Computed values

With DFT (r2SCAN), we obtain for S-substituted polar orthorhombic Hf₀.₅Zr₀.₅O₂ (Pca2_1) with S on 1.56% of the anion sites (unstressed, disorder represented by a single Hf₁₆Zr₁₆O₆₃S quasirandom cell) a mean static permittivity (at fixed strain) of 24.2, a static permittivity along the long axis a (at fixed strain) of 21.2, a static permittivity along b (at fixed strain) of 26.4 and a static permittivity along the polar axis c (at fixed strain) of 25.1.
Calculations on P on In's site next to S on P's site in zinc-blende InP (F-43m) (charge +1, atom: S with 3 In at 2.52 Å and 1 P at 3.16 Å, part of the defect) with PBEsol ΔSCF on r2SCAN geometries (remark: such values missed their lab check, which had only other elements; one k-point can split like atoms by about 0.3 eV) yield a core-level S 2p binding-energy shift (relative to S on P's site at charge +1) of -0.78 eV.
Calculations on Se-substituted tetragonal Hf₀.₅Zr₀.₅O₂ (P42/nmc) with Se on 3.12% of the anion sites (unstressed, disorder represented by a single Hf₁₆Zr₁₆O₆₂Se₂ quasirandom cell) with HSE06 on r2SCAN+rVV10 geometries (remark: not checked against measurements; the tetragonal cell is distorted, and is tetragonal only on average) yield a calculated band gap (counting any defect levels) of 3.75 eV.
With DFT (PBEsol), we obtain for TiO₂ (anatase, 16 f.u.) with Ti partially replaced by 3 Ta and 1 Li (lowest in energy of the arrangements tried, cell shape and volume relaxed) (remark: the same calculation in r2SCAN+rVV10 missed its lab check; the rutile cell can't hold a distortion that may lower it; these methods wrongly put other TiO2 phases below rutile) an energy relative to the rutile phase of -34.1 meV per formula unit.
Calculations on an O atom (bonded to 2 Si at 1.64 to 1.65 Å with an angle of 141°; 2.0 Å from the defect's centre; at the Si/SiO2 interface at the channel's lower face) at a Si dangling bond (backed by two Si and one O) with added F (charge 0; 0.2 Å into the amorphous SiO2 from the Si/SiO2 interface at the channel's lower face) in a stack of La-doped HfO₂/SiO₂/Si(001) with hybrid DFT (HSE06) (remark: one small model of the interface) yield an intrinsic-atomic-orbital (IAO) charge of O (ground state) of -0.89 e.
Calculations on the reaction Ca-O + NH3 → Ca-NH2 + H-O of one molecule with one Ca-O bond in amorphous CaMgSi₂O₆ network (at one 2.44 Å bond picked as typical, with the attacked Ca bonded to 5 O, and the leaving O to 1 Si, 1 Mg and 2 Ca at angles of 90°, 95° and 123° to the bond, in the product) with r2SCAN+rVV10 (remark: a learned potential made the glass; other bonds change too) yield a distance from the attacked Ca to the leaving O of 3.71 Å, a distance from the attacked Ca to the molecule's N of 2.59 Å, a distance from the molecule's N to the transferred H of 5.14 Å and a distance from the leaving O to the transferred H of 1.09 Å.
Calculations on the MoOCl₄ adsorbate on the silicon-terminated (110) face of Mo₃Si already covered by 8.9 additional silicon atoms per square nanometer (A = 1.35 nm²) with rev-vdW-DF2 (remark: this method missed its lab check on clean surfaces; an adsorbed state may be short-lived; it may split as it lands) yield an adsorption energy (negative if bound) of -2.00 eV.
With hybrid DFT (HSE06), we obtain for interstitial Pt in diamond cubic Si (Fd-3m) (net spin 1 μB at charge +1 and 0 μB at charge 0) (remark: from an extrapolated curve; such barriers missed their lab check, and real ones can be far lower) a Marcus capture barrier (electron capture at charge +1) of 2.49 eV, a classical capture barrier from the configuration-coordinate curves (hole capture at charge 0) of 0.01 eV and a Marcus capture barrier (hole capture at charge 0) of 0.01 eV.
Calculations on an O self-interstitial next to S substituting for O in quartz (SiO₂) (P3₂21, #154) (charge -1, spin 1/2, about C1 symmetry, nucleus: O with 2 Si at 1.60 to 1.64 Å, 3.03 Å from the atom with the most spin) with hybrid DFT (HSE06) (remark: this charge is never the stable one) yield a principal ¹⁷O hyperfine value (smallest in size) of -0.57 MHz, a principal ¹⁷O hyperfine value (middle in size) of -0.66 MHz, a principal ¹⁷O hyperfine value (largest in size) of -5.13 MHz and a core-polarization part of the isotropic ¹⁷O hyperfine coupling of 0.95 MHz.
Calculations on S substituting for C next to Be substituting for Si in 4H-SiC (4H polytype, charge +1, spin 1/2, on the hexagonal site of Si and the quasi-cubic site of C, about C1 symmetry, nucleus: C with 4 Si at 1.88 to 1.90 Å, 2.97 Å from the atom with the most spin) with PBEsol on HSE06 geometries yield an isotropic ¹³C hyperfine coupling a of 6.55 MHz, an axial ¹³C hyperfine coupling b (A∥ = a + 2b) of 6.40 MHz and a net spin on the atom (in its Voronoi cell) of 0.059 electrons.
Calculations on the reaction Cu(hfac)(cod)(g) + 3 Al(CH3CH(CH2)CH3)3(g) → CuAl2(s) + Al(CH3CH(CH2)CH3)2(hfac)(g) + cod(g) + 7/2 CH3CH(CH3)CH3(g) + 7/2 CH3C(CH2)CH3(g) (cod: 1,5-cyclooctadiene, hfac: hexafluoroacetylacetonate) with r2SCAN+rVV10//rev-vdW-DF2 (remark: this method missed its lab check, putting depositions too far uphill) yield an electronic reaction energy of -2.44 eV, a reaction free energy with each gas at 1 bar (200 °C) of -6.16 eV, a reaction free energy with each gas at 1 bar (300 °C) of -6.89 eV and a reaction free energy with each gas at 1 bar (400 °C) of -7.61 eV.
Calculations on Be on Al's site next to O on N's site in wurtzite AlN (P63mc) (charge 0, atom: O with 3 Al at 1.84 to 1.86 Å, part of the defect) with DFT (r2SCAN) yield a Bader charge of O (ground state) of -1.70 e.